First-principles data

| crystal | symmetry | case | theory | remark | result |
|---|---|---|---|---|---|
| Ti3InN | Pm-3m | (100) surface | r2SCAN | on the Ti2N side of (100), next to Ti | DFT-r2SCAN reaction barrier for N₂ dissociation from the adsorbed molecular precursor 0.83 eV |
| orthorhombic ZrPdAs(102) surface | Pmmn | - | r2SCAN | on (102), next to Pd and Zr | DFT-r2SCAN reaction barrier for N₂ dissociation from the adsorbed molecular precursor 1.65 eV; r²SCAN barrier height Eb for dissociative chemisorption of gaseous N₂ 0.63 eV; r2SCAN dissociative adsorption energy of N₂ (adjacent fragments) -0.49 eV; energy of the N₂ dissociation transition state with the r2SCAN functional 0.629 eV |
| La6Fe9Al4As | I4/mcm | (001) surface | r2SCAN | on the La side of (001), next to La | DFT-r2SCAN reaction barrier for N₂ dissociation from the adsorbed molecular precursor 1.06 eV |
| Ta5Nb5Mo2 | C2/m | (010) surface | r2SCAN | on (010), next to Nb and Ta | DFT-r2SCAN reaction barrier for N₂ dissociation from the adsorbed molecular precursor 0.82 eV; r2SCAN dissociative adsorption energy of N₂ (adjacent fragments) -4.88 eV; energy of the N₂ dissociation transition state with the r2SCAN functional -2.447 eV |
| orthorhombic Y₂Ni₂Ga(001) surface | Immm | - | r2SCAN | on (001), next to Ni and Y | DFT-r2SCAN reaction barrier for N₂ dissociation from the adsorbed molecular precursor 0.52 eV; r2SCAN dissociative adsorption energy of N₂ (adjacent fragments) -2.74 eV |
| orthorhombic Ca₃Zn₃Ga₂(010) surface | Cmcm | - | r2SCAN | on (010), next to Ca, Ga and Zn | DFT-r2SCAN reaction barrier for N₂ dissociation from the adsorbed molecular precursor 1.25 eV; r²SCAN barrier height Eb for dissociative chemisorption of gaseous N₂ 0.78 eV; r2SCAN dissociative adsorption energy of N₂ (adjacent fragments) -1.91 eV; energy of the N₂ dissociation transition state with the r2SCAN functional 0.779 eV |
| tetragonal CaIr₂GaGe(001) surface | P4/nmm | - | r2SCAN | on the Ca side of (001), next to Ca and Ir | DFT-r2SCAN reaction barrier for N₂ dissociation from the adsorbed molecular precursor 1.19 eV; r²SCAN barrier height Eb for dissociative chemisorption of gaseous N₂ 0.93 eV; r2SCAN dissociative adsorption energy of N₂ (adjacent fragments) -0.37 eV; energy of the N₂ dissociation transition state with the r2SCAN functional 0.934 eV |
| rhombohedral TbHfON(0001) surface | R3m | - | r2SCAN | on the Tb side of (0001), next to Tb | DFT-r2SCAN reaction barrier for N₂ dissociation from the adsorbed molecular precursor 1.49 eV; r2SCAN dissociative adsorption energy of N₂ (adjacent fragments) -3.21 eV; energy of the N₂ dissociation transition state with the r2SCAN functional -0.942 eV |